Simulation summary

## Ni-Al compound NiAl [#198], (001) facet, 11.6 Å thick layer
PBEsol results
density of electronic states g(E) within roughly 0.2 eV on either side of the Fermi level: 0.333 states/eV per atom

## tantalum zirconium nitride (TaZrN) [#129]
PBEsol results
density of electronic states g(E) within roughly 0.2 eV on either side of the Fermi level: 0.681 states/eV per atom

## hafnium tantalum selenide (HfTaSe4) [#10]
LDA results
density of electronic states g(E) within roughly 0.2 eV on either side of the Fermi level: 0.356 states/eV per atom

## HfWN2 [P-6m2]
PBE results
density of electronic states g(E) within roughly 0.2 eV on either side of the Fermi level: 0.171 states/eV per atom
Fermi-surface average of vF: 2.636 10⁵ m/s

## nickel sulfide (NiS) [#225]
r2SCAN results
density of electronic states g(E) within roughly 0.2 eV on either side of the Fermi level: 0.594 states/eV per atom
Fermi-surface average of vF: 7.404 10⁵ m/s

## tantalum sulfide (TaS2) [#166]
PBE+D3(BJ) results
density of electronic states g(E) within roughly 0.2 eV on either side of the Fermi level: 0.474 states/eV per atom
Fermi-surface average of vF: 5.448 10⁵ m/s

## WC-type NbN(11-20) slab, 5.9 Å thick layer
r2SCAN results
density of electronic states g(E) within roughly 0.2 eV on either side of the Fermi level: 0.609 states/eV per atom

## VReSi4, (100) film, about 8 Å thick ({001} on the underlying tetragonal axes)
PBE results
density of electronic states g(E) within roughly 0.2 eV on either side of the Fermi level: 0.664 states/eV per atom